Calculated properties

tetragonal Cu$_{4}$S$_{4}$Zr (I$\bar{4}$2m)
functional: OFR2
volume: 18.0 Å³ per atom

monoclinic O$_{5}$SSb$_{2}$ (Cm), 5 GPa
functional: MACE-MPA-0 (machine-learned potential)
volume: 14.2 Å³ per atom

orthorhombic Hg$_{2}$Pb$_{2}$S$_{3}$Te (Amm2)
functional: r²SCAN
computed smallest direct gap: 0.778 eV

tetragonal SiSn (P$\bar{4}$m2)
functional: r²SCAN
elastic constant C33: 105.7 GPa
elastic constant C44: 47.50 GPa
Poisson's ratio (Hill average): 0.240
Vickers hardness (empirical estimate): 5.976 GPa
longitudinal speed of sound in a polycrystal: 5.064 km/s
transverse speed of sound in a polycrystal: 2.960 km/s